DFT-LDA gives lead at the tin position (Pb_Sn) in hexagonal Sn3Zr5P [P63/mcm, No. 193] (1 of 12 replaced) a DOS within ~0.4 eV of EF of 0.538 states/eV per atom.
r2SCAN+SOC gives rhombohedral Tl13Na3K8 [R-3m, No. 166] (remark: doubtful: the average over energy may be far from the value at the Fermi level itself, and can even change the other way) a DOS within ~0.4 eV of EF of 0.336 states/eV per atom.